Calculated properties

gas-phase ion-pair formation e⁻ + ScPhCl2 → ScCl2⁺ + Ph⁻ + e⁻
functional: B2GP-PLYP-D3(BJ)//ωB97X-D3(BJ)
remark: not checked against measurements
reaction threshold energy from thermochemistry at 0 K: 9.65 eV

uncovered monoclinic WO3(001), reaction WF6 → WF5* + F* (dissociative adsorption), surface cell area 1.08 nm²
functional: transition-state theory on r²SCAN+rVV10
remark: this method missed its lab check on barriers
log rate (base 10, s⁻¹ per free site) with the gas at 1 Torr as the initial state, at 100 °C: 2.5
log rate (base 10, s⁻¹ per free site) with the gas at 1 Torr as the initial state, at 200 °C: 2.0
log rate (base 10, s⁻¹ per free site) with the gas at 1 Torr as the initial state, at 300 °C: 1.7
log rate (base 10, s⁻¹ per free site) with the gas at 1 Torr as the initial state, at 400 °C: 1.5
lg(k/s⁻¹), adsorbed state → TS, at 100 °C: 5.3
lg(k/s⁻¹), adsorbed state → TS, at 200 °C: 6.5

bilayer of GaSe-type GaInTe2 (Te-In-Ga-Te from the bottom) on GaSe-type GaInTe2 (Te-Ga-In-Te from the bottom) sliding from AbbA BccB to AbbA CaaC stacking, stacking sequence read from the bottom up, capital letters denote anions
functional: r²SCAN+rVV10
remark: not checked against measurements
barrier height per unit area along the sliding path: 1.229 meV/Å²
monolayer 2D elastic constant C11: 56.8 N/m
monolayer 2D elastic constant C12: 14.6 N/m

a-GaZnO (Ga:Zn = 2:1), O atom (bonded to 3 Zn at 1.83 to 1.89 Å), pristine, quenched model 6
functional: r²SCAN with semicore states
remark: such values missed their lab check; a learned potential made the glass
electric quadrupole coupling constant C_Q of the O-17 nucleus: 3.97 MHz

reaction H2* → 2 H* on Si-terminated PtSi(011) (axes b < a < c) precovered with 11.4 F per nm², 1.58 nm² surface supercell
functional: harmonic transition-state theory on rev-vdW-DF2
remark: this method missed its lab check on clean surfaces' barriers; the surface itself rearranges; the layer rearranges into a lower form than its reference; an adsorbed state may be short-lived; the layer has a lower arrangement that the search missed; counts from the reactant's rearranged layer; the search may have missed a lower arrangement of the layer; may include a further rebuilding of the surface; the layer is metastable
decadic logarithm of the forward rate coefficient in s⁻¹ at 200 °C: -3.8
decadic logarithm of the forward rate coefficient in s⁻¹ at 300 °C: -1.4
decadic logarithm of the forward rate coefficient in s⁻¹ at 400 °C: 0.3

beta-Ga2O3 in C2/m, no. 12, N_O–S_O center, q = +3, 3-fold coordinated O site, host O–Ga bond lengths 1.84–1.94 Å
functional: DFT-r2SCAN
atoms-in-molecules (AIM) charge of one oxygen atom 3.3 Å from the defect's center: -1.30 e
atoms-in-molecules (AIM) charge of one gallium atom 3.4 Å from the defect's center: 1.98 e
atoms-in-molecules (AIM) charge of one oxygen atom 3.4 Å from the defect's center: -1.28 e
atoms-in-molecules (AIM) charge of one gallium atom 3.5 Å from the defect's center: 1.94 e
atoms-in-molecules (AIM) charge of one oxygen atom 3.6 Å from the defect's center: -1.29 e
atoms-in-molecules (AIM) charge of one oxygen atom 3.8 Å from the defect's center: -1.30 e

monoclinic ZrO2, Ge_Zr–Ge_Zr center, charge -1, spin 1/2, about C1 symmetry, nucleus: O with 3 Zr at 2.13 to 2.24 Å and 1 Ge at 2.41 Å, 2.41 Å from the atom with the most spin
functional: r²SCAN on HSE06 geometries
remark: this charge is never the stable one
electric quadrupole interaction constant eQV_zz/h of O-17: -0.93 MHz
spin-up minus spin-down electron count in the atom's Voronoi cell: 0.086 electrons

wurtzite AlN with Mg on 8.33% of the cation sites and Zr on 8.33% of the cation sites, (0001) film at +2% biaxial strain, one quasi-random Al40Mg4Zr4N48 cell, uniform polarization reversal through the layered hexagonal structure
functional: HSE06 on r²SCAN+rVV10 geometries
theoretical band gap (at the transition state): 2.76 eV

FE Hf0.5Zr0.5O2(001) (Pca2_1) between (001)-oriented nickel plates with no voltage across them, 10-cation-layer film, cation-ordered, fcc Ni electrodes strained to the film's lattice, monodomain, sharp interfaces, polarization referenced to the cubic fluorite phase
functional: LDA on r²SCAN+rVV10 geometries
remark: the same calculation in HSE06 missed its lab check
electron injection barrier at the electrode from which the polarization points away: 1.69 eV
electron Schottky barrier height with polarization pointing toward the interface: 2.14 eV
p-type SBH (polarization away from the interface): 2.29 eV
Schottky barrier for holes Φ_Bp (P toward the contact): 1.84 eV

Ti impurity at the coincidence-matched Ir(111)/bilayer-graphene heterointerface, solute density one per 0.83 nm², 13:16 coincidence cell, 13.9° rotation, graphene strained by -0.5% and -0.5%
functional: r²SCAN+rVV10
remark: the same calculation in r2SCAN missed its lab check; an idealized interface, with no sites tried inside the graphene
change in work of separation per solute atom (Rice-Wang model, solute left on the graphene surface, negative for embrittlement): 6.76 eV
ΔW_sep (per unit area, solute on graphene fracture surface): 1.31 J/m^2

H_i defect in amorphous In-Ga-Zn oxide, cation ratio In:Ga:Zn = 4:1:1, 174-atom supercell, sample 3
functional: HSE06 (relaxed in HSE06) + transition-state theory with r²SCAN prefactors
remark: a learned potential made the glass; the activation energy is too high, to judge by measurements
log10 of the defect diffusivity in cm²/s, charge +1, 100 °C: -17.4
log10 of the defect diffusivity in cm²/s, charge +1, 200 °C: -14.2
log10 of the defect diffusivity in cm²/s, charge +1, 300 °C: -12.1
log10 of the defect diffusivity in cm²/s, charge +1, 400 °C: -10.6

β-Si3N4(0001) with 6.0 NH2 and 6.0 NH per nm², band of the scissor of CH2 bonded to C and N (mixed with the antisymmetric deformation of CH3 bonded to C; the higher in wavenumber of 2 such; one mode per cell) at the reacting site before the step N-Hf(NH2)(NEtMe)2* + NH3 → N-Hf(NH2)2(NEtMe)* + HNEtMe (earlier: Hf(NEtMe)4 binds at N-H and loses NEtMe as HNEtMe, then NH3 replaces the grafted group's NEtMe with NH2, releasing HNEtMe), 1.5 nm² cell
functional: r²SCAN+rVV10
remark: not checked against measurements
IR intensity per cell with the field normal to the surface: 0.4 km/mol

reaction Sc(acac)3(g) + SiH3N(CH3)2(g) → ScSi(s) + 9/4 CH3C(O)CHCCH2(g) + CH3NCH2(g) + 15/4 CO(g) + 23/4 H2(g), acac: acetylacetonate
functional: ωB97M-V with measured sublimation enthalpies and rev-vdW-DF2's formation energy of the solid
remark: this method missed its lab check
ΔH_298K for the reaction: 14.23 eV

NH2NH adsorbed on C6H6-precovered Mo(321) with 1.2 C6H6 per nm², 1.67 nm² surface supercell
functional: r²SCAN+rVV10//rev-vdW-DF2
remark: the same calculation in rev-vdW-DF2 missed its lab check on clean surfaces
formation energy referenced to gas-phase NH3 and H2: -0.21 eV

interstitial O atom near the interface of Al2O3 with GaN(0001), 3.2 Å into the GaN from interface 1, the Ga face, (0001), of GaN against Al2O3, bonded to 4 Ga at charge +2, bonded to 2 Ga + 1 N at charge 0
functional: TASK
remark: one site in one model; a metastable level in HSE06; includes a wider rearrangement of the stack; the defect moves or rebonds away from this site; the same calculation in HSE06 missed its lab check
Fermi level position above the GaN VBM where the stable charge state changes between +2 and +1: 0.93 eV
Fermi level position above the GaN VBM where the stable charge state changes between +1 and 0: 0.61 eV

CH3N(CH2)CH3 adsorbed on Al-terminated D023-ZrAl3(110)
functional: RPBE//rev-vdW-DF2
remark: the same calculation in rev-vdW-DF2 missed its lab check
formation energy taking CH4(g), NH3(g) and H2(g) as reference states: 2.91 eV

a CuInP2S6-type monolayer of CuAlP2S6, uniform polarization reversal at fixed lattice, starting with the dipole pointing up, s is the path length over all atoms
functional: r²SCAN+rVV10
remark: not checked against measurements
electrostatic potential difference at s = 0.26 Å (top vacuum minus bottom vacuum): 0.55 V
electrostatic potential difference at s = 0.52 Å (top vacuum minus bottom vacuum): 0.43 V
electrostatic potential difference at s = 0.78 Å (top vacuum minus bottom vacuum): 0.30 V
electrostatic potential difference at s = 1.02 Å (top vacuum minus bottom vacuum): 0.16 V
electrostatic potential difference at s = 1.3 Å (top vacuum minus bottom vacuum): 0.00 V

interfacial Re in the Cu(111)/N-TaN(0001) coincidence interface (N-terminated TaN, WC structure type), area per solute 0.66 nm², supercell with 4:3 surface cells, rotation angle 30°, in-plane strains in TaN of -0.6% and -0.6%
functional: DFT-r2SCAN
remark: this method missed its lab check; an idealized interface, with no sites tried inside the TaN; the fracture surfaces are metastable
ΔW_sep per solute atom (Rice-Wang), solute on the Cu fracture surface, negative for embrittlement: 1.04 eV
change in work of separation per unit area (solute on the Cu fracture surface): 0.25 J/m^2

Au segregated to a substitutional site at the Σ5 (310)[001] STGB in fcc Cu, 0.20 nm² of boundary per Au atom, tensile test along the boundary normal at T = 0 K, in-plane lattice constants held fixed, 40-site bicrystal, shortest in-plane dimension 3.6 Å, boundary separation 12 Å
functional: DFT-PBEsol
remark: not checked against measurements; usually a few % past an instability
theoretical tensile strength from the maximum of the normal stress–strain curve: 18.7 GPa

Si dangling bond with three Si back-bonds in the near-interface region of Si(001) covered by Al2O3, 0.9 Å into the Si from interface 1, the upper (001) face of Si against Al2O3, total charge -1, reaction: Si-H + H in a bond of the channel → bare Si + H2
functional: DFT-r2SCAN
remark: one path at one site in one model; the bonds that change differ from those named; the same calculation in HSE06 missed its lab check
E_a (forward): 1.97 eV

Y in place of Zn at the 180° domain wall on (21-30) in wurtzite ZnO, an IDB* with a kink every 2½ cells, whose step moves those kinks, charge +1, one defect per 89 Å² of wall
functional: HSE06 on r²SCAN+rVV10 geometries
remark: not checked against measurements; uncorrected for its images' field, which can attract the wall
energy barrier for the DW to step through the point defect, easy direction of motion: 0.211 eV
activation energy of the single wall step that crosses the defect, taken in the harder direction: 0.215 eV
overall migration barrier of the domain wall past the defect in the easier direction: 0.599 eV
overall activation energy for the domain wall to cross the defect, harder direction: 0.599 eV

C_i near the Al2O3/4H-SiC(0001) interface, C-face 4H-SiC(000-1)/Al2O3 interface 2, 5.4 Å on the 4H-SiC side, 1 C + 2 Si coordination for charge +2, 4 Si coordination for charge -2
functional: DFT-HSE06
remark: one site in one model; its depth differs with its charge; this method missed its lab check
Hubbard U of the defect level, U_eff, with q = +1 as the middle charge state: 0.74 eV
Hubbard U of the defect level, U_eff, with q = 0 as the middle charge state: 1.04 eV

AuAl2 in Fm-3m, Si on Au's site, rich limits set by the pure elements or spontaneous vacancies, ignoring other compounds
functional: RPBE on r²SCAN geometries
remark: not checked against measurements
Si impurity formation energy in the Au-rich limit, referenced to bulk Si: 1.51 eV
Si impurity formation energy in the Al-rich limit, referenced to bulk Si: 0.26 eV

HfO2 in Pca21, H on O's site, on the 4a site with 4 Hf + 3 O neighbours at a mean 2.33 Å
functional: DFT-r2SCAN
remark: this charge state isn't settled
nearest-neighbour H–Hf distance, charge state -4: 1.93 Å
displacement of H from the lattice site in charge state -4: 1.46 Å
nearest-neighbour H–Hf distance, charge state -5: 1.95 Å
displacement of H from the lattice site in charge state -5: 1.47 Å

a-InGaO (In:Ga = 1:2), O atom (bonded to 1 In and 2 Ga; 3.98 Å from the defect) at an O vacancy with two H 3.5 and 4.1 Å away (charge 0; as two H on metals; the missing O was bonded to 1 In and 2 Ga; the metals nearest to the vacant site are Ga at 2.0 Å, In at 2.0 Å, Ga at 2.3 Å, In at 3.0 Å and In at 3.5 Å)
functional: DFT-r2SCAN
remark: such values missed their lab check; a learned potential made the glass
electric quadrupole coupling constant C_Q of the O-17 nucleus: 3.76 MHz
EFG tensor asymmetry: 0.35

gas-phase reaction WO2ClF + HF → WO2F2 + HCl
functional: r²SCAN-D4//ωB97X-D3(BJ)
remark: the same calculation in ωB97M-V missed its lab check on transition metals' reaction enthalpies
enthalpy of reaction at 298 K: -6.6 kJ mol⁻¹

zinc-blende AlAs in F-43m, Be on Al's site next to Te on As's site, in its lowest form at each charge
functional: DFT-HSE06
remark: not checked against measurements
lowest principal elastic dipole moment at charge 0 (positive sign: defect expands the lattice): -0.6 eV
intermediate eigenvalue of the elastic dipole tensor in charge state 0 (positive for lattice expansion): -0.6 eV
P_1 in the 0 charge state (elastic dipole principal values ordered P_1 ≥ P_2 ≥ P_3, positive for dilatation of the crystal): 0.0 eV

aqueous Ge–H oxidation of germanium, modeled as a Ge(GeH3)F2-H cluster, with peracetic acid as the oxidant, 1 M etchant, +3 explicit H2O, multi-step oxidation
functional: r²SCAN-D4/SMD//B3LYP-D4
remark: this method missed its lab check; ωB97M-V's barriers for Ge and SiGe are far above those from measured etch rates
Gibbs free energy barrier at 25 °C (largest rise from the reactants or any preceding minimum): 68.6 kJ mol⁻¹
log₁₀(k_TST/s⁻¹) per bond (25 °C, [etchant] = 1 M): 0.8

a-InGaO (In:Ga = 3:1), In atom (bonded to 5 O and 1 H; to 6 O without the defect; 2.28 Å from the defect) at interstitial H (charge -1; as H on metal; nearest metals Ga at 1.6 Å, In at 2.3 Å, In at 3.0 Å, Ga at 3.4 Å and In at 3.5 Å)
functional: DFT-r2SCAN
remark: such values missed their lab check, which had only other elements; a learned potential made the glass; usually not the lowest form at this charge; includes a lasting rearrangement of the glass
quadrupole coupling constant C_Q of ¹¹⁵In: 243 MHz
EFG tensor asymmetry: 0.57

dissociation of SiF4* into SiF3* and F* on the Si-terminated (112) surface of tetragonal WSi2 precovered with 9.6 F atoms/nm², 1.24 nm² surface supercell
functional: r²SCAN+rVV10//rev-vdW-DF2
remark: the same calculation in rev-vdW-DF2 missed its lab check on clean surfaces' barriers; the surface itself rearranges; the layer rearranges into a higher form than its reference, and a lower one may exist; an adsorbed state may be short-lived; may include a further rebuilding of the surface
transition-state energy relative to the separately adsorbed products: 1.39 eV

Si2 Ti1 in P6_222, no. 180, C40-type, [2-1-10] tensile loading, transverse and shear stresses relaxed
functional: DFT-PBEsol
remark: not checked against measurements
ε_eng at peak tensile stress: 16.1 %

MoCl5 adsorbed on a free monolayer of MoS2, with one top S in 16 missing, coverage 0.72 per nm², reacted: split into MoCl4 (unbound) and Cl (on Mo), 1 Mo-Cl bond opened
functional: RPBE-D3//r²SCAN+rVV10
remark: not checked against measurements; other products may be lower
E_ads for reactive adsorption from the gas phase (negative if exothermic): -1.25 eV